GeSc2SeTe2S [Imm2]
functional: AM05
remark: doubtful: it includes the strain energy of another functional's geometry
excess enthalpy over a mechanical mixture of Imm2 GeSc$_2$SeTe$_3$ and Imm2 GeSc$_2$SeS$_3$: 37.09 meV atom⁻¹